Task: estimate the GGA-PBEsol result for Pb3TiO6 (P4bm) (remark: without LO-TO splitting).
Answer: highest optical phonon frequency at Γ 785 cm⁻¹

Task: estimate the GGA-PBEsol result for Nb3Re (P4/mmm).
Answer: mass density 11.60 g cm⁻³

Q: What does r²SCAN give for ThZrSn (P4/nmm)?
A: The cell volume per atom is 27.7 Å³ per atom.

Q: What does the Bethe-Salpeter equation (on r²SCAN's bands) give for Cs2AgInCl6 double perovskite (Fm-3m) (gap: G0W0)?
A: The Eb^BSE (lowest singlet exciton) is 0.312 eV.

Task: estimate the r²SCAN result for YNiAs (P-6m2).
Answer: magnetic moment 0.00 μB per atom

Q: What does r²SCAN give for orthorhombic MgGeN2 (Pna21)?
A: The effective hole mass mh* along the direction of largest mass is 3.56 m0, the energy separation between the highest and second-highest valence bands at the VBM k-point is 0.09 eV, the smallest vertical gap to the next band up among states near the conduction band edge is 2.28 eV and the smallest energy separation to the next band among states near the valence band maximum is 0.00 eV.

Q: What does DD-r²SCANH with spin-orbit coupling give for CuGaGeS4 (I-4)?
A: The bandgap difference (lowest direct − fundamental, DD-r2SCANH) is 0.00 eV.

Task: estimate the GGA-PBEsol result for Li3AuH (Pm-3m).
Answer: ωln 33.2 meV, λL (clean limit) 45 nm, clean-limit coherence length 1794 nm and twice the first moment of the Eliashberg function α²F(ω) 1384 meV²

Task: estimate the r²SCAN+rVV10 result for tetragonal lead titanium oxide (P4mm).
Answer: me* 0.92 m0

Q: What does HSE06 give for RbSrBi (P63/mmc)?
A: The computed band gap is 0.38 eV.

Task: estimate the r²SCAN result for CuSiP2 (I-42d).
Answer: mass density 3.60 g cm⁻³, energy relative to competing phases 68 meV/atom, crystal binding energy relative to isolated atoms 4.01 eV atom⁻¹ and electronic DOS g(EF) 0.60 per eV per atom

Task: estimate the r²SCAN result for HoAl2 (Fd-3m).
Answer: ΔEf -0.58 eV atom⁻¹

Task: estimate the r²SCAN result for HfTaB2P (P3m1).
Answer: mass density 11.22 g cm⁻³, energy relative to competing phases 56 meV/atom, crystal binding energy relative to isolated atoms 7.01 eV atom⁻¹ and electronic DOS g(EF) 0.13 per eV per atom

Task: estimate the r²SCAN result for Li2Zn2TlP3 (Imm2).
Answer: magnetic moment 0.00 μB per atom

Q: What does HSE06 give for BiAlTeO6 (P-31c)?
A: The cell volume per atom is 12.4 Å³ per atom.

Task: estimate the r²SCAN+rVV10 result for Cs2NaNbS4 (I-42m).
Answer: magnetic moment 0.00 μB per atom